Computed values

Formula, Space group, Case, Method, Remark, Result
AuPd, C2/m, -, r2SCAN, -, cell parameter a 9.406 Å; length of lattice vector b 2.866 Å; lattice parameter c 4.883 Å
Al2Au2Sr, I4/mmm, "(100)-oriented surface, 6.5-Å-thick slab", HSE06, -, average DOS within approximately ±0.2 eV of the Fermi level 0.401 states/eV per atom
Y3SeS2, P-3m1, "neutral native S interstitial, 24-atom supercell, referenced to the pure elements", HSE06, doubtful: it includes the strain energy of another functional's geometry, defect formation enthalpy ΔH_f 1.09 eV
GaZn4Ba5, P4/mmm, "(110)-oriented surface, 11.3-Å-thick slab", PET-MAD-S 1.6 (machine-learned potential), -, surface energy 0.44 J/m^2
Ba3SrCu2As2O2, Pm, -, SOGGA11, -, heat of formation -1.28 eV atom⁻¹
Ir3La8Te4Se, R-3m, "neutral native La interstitial, 32-atom supercell, referenced to the pure elements", PET-OMat-S (machine-learned potential), -, defect formation enthalpy ΔH_f 2.64 eV
Pt6Y2Si, C2/m, -, HSE06, -, average DOS within approximately ±0.2 eV of the Fermi level 0.282 states/eV per atom
CdHgIn8Sb8Se2, Cm, -, PET-OMat-S (machine-learned potential), -, polycrystalline shear modulus in the Voigt-Reuss-Hill approximation 16.45 GPa; aggregate Young's modulus Y (VRH) 43.20 GPa; max. Γ phonon freq. (computed cell) 189.3 cm-1; Poisson's ratio (Voigt–Reuss–Hill average) 0.313; polycrystalline P-wave velocity 3.307 km/s; aggregate shear-wave velocity V_S 1.724 km/s